Simulation summary

At the r2SCAN level, the Ba-Zn compound BaZn$_{3}$ (space group Cmcm) shows a C44 of 7.7 GPa, a C55 of 31.2 GPa and a C66 of 16.8 GPa. According to r2SCAN, cerium plutonium phosphide (CePu$_{3}$P$_{4}$) (space group Cmmm) has a computed E$_{g}$ (with SOC) of 0.00 eV. According to r2SCAN, the Mg-Ir-Cu compound Mg$_{2}$IrCu (space group P4/mmm) has a real permittivity ε′ at 633 nm of -4.7 and an imaginary part of the dielectric function at 633 nm of 14. At the r2SCAN+rVV10 level, C6H2Cl3I (space group P21/c) shows a hole effective mass along a* of 1.3 m₀ and a c-axis hole effective mass of 4.6 m₀. At the r2SCAN level, vanadium ruthenium silicide (VRu$_{3}$Si) (space group Cmcm) shows a total magnetic moment per atom of 0.0 μB per atom. According to r2SCAN, Nb$_{4}$AuB$_{2}$S (space group P$\bar{6}$m2) has an E$_{f}$ of -0.7 eV per atom. At the r2SCAN level, YAuZn (space group Pnma) shows an average QTAIM atomic volume of Y of 15.7 Å³, an average QTAIM atomic volume of Au of 28.4 Å³ and an average QTAIM atomic volume of Zn of 16.8 Å³. At the r2SCAN+rVV10 level, NH$_{4}$CdBr$_{3}$ (space group Pnma) shows a hydrostatic pressure coefficient of the energy gap of 49.8 meV/GPa, a computed band gap volume deformation potential of -1.11 eV, a computed direct-gap volume deformation potential a$_{V}$ of -1.23 eV and a B of 22.2 GPa. According to r2SCAN+SOC, potassium silver yttrium bromide (KAg$_{2}$YBr$_{6}$) (space group R3) has a VB spin splitting of 8 meV and a conduction band spin-splitting energy of 0.00 meV. According to r2SCAN, magnesium nickel indium germanide (Mg$_{3}$NiIn$_{3}$Ge$_{2}$) (space group P$\bar{6}$2m) has an electric field gradient V$_{zz}$ at Ge of -3.99 ×10²¹ V/m², a (V$_{xx}$ − V$_{yy}$)/V$_{zz}$ at the Ge site of 0.00, a Ge quadrupolar coupling constant C$_{Q}$ (absolute value) of 18.9 MHz and a highest zero-field quadrupole resonance frequency of the Ge nuclei of 3.15 MHz. At the r2SCAN level, Ba6Ag2AuO (space group P21/c) shows an electric field gradient V$_{zz}$ at Ag of 4.37 ×10²¹ V/m², a (V$_{xx}$ − V$_{yy}$)/V$_{zz}$ at the Ag site of 0.07, an electric field gradient V$_{zz}$ at O of -1.15 ×10²¹ V/m², a (V$_{xx}$ − V$_{yy}$)/V$_{zz}$ at the O site of 0.86, an O quadrupolar coupling constant C$_{Q}$ (absolute value) of 0.711 MHz and a highest zero-field quadrupole resonance frequency of the O nuclei of 0.192 MHz. According to r2SCAN, AgPdO2 (space group C2/m) has a hull distance of 31 meV per atom, an energy of cohesion of 3.57 eV per atom and a density of 7.52 g cm⁻³.